Crystal & Case & Theory & Remark & Spread (1σ) across sites of the vertical defect level above E$_{v}$ for charge +1 to 0 [eV] & Spread (1σ) across sites of the vertical defect level above E$_{v}$ for charge 0 to -1 [eV] \\
\hline
amorphous Si2N2O & Pd on Si's site & HSE06 hybrid DFT & this method missed its lab check in oxides; a learned potential made the glass & 0.39 & 0.80 \\